First-principles data

We ran GFN1-xTB (tight binding) on B₃PAs₂ [Imm2] (+1.6% biaxial strain in the (100) plane) and found that its lowest optical phonon at the zone centre (negative if imaginary) is 171.7 cm⁻¹.
We ran DFT-PBE on ZrSi₆C₇ [I4̄m2] and found that its electron effective mass is 1.51 electron masses.
We ran DFT-PBE on V2O5 [Cmmm] and found that its formation energy is -2.14 eV per atom. Measurements on V2O5 (Pmmn) find a formation enthalpy of -370.6 kcal/mol (298.15 K).
We ran DFT-PBEsol on Pt₅Pd₃Si₈ [Pm] (-1% uniaxial strain along [001]) and found that its longest distance from Pt to its first shell of neighbours is 2.899 Å and its mean transverse strain is 0.360 %.